First-principles data

## Li3TaSSe3 [R3m]
LDA results
E_f: -1.02 eV atom⁻¹